WC run on LaTaN2O [Fmmm], initial structure: C2/m finished: energy relative to the Fmmm structure = 0.000 meV/atom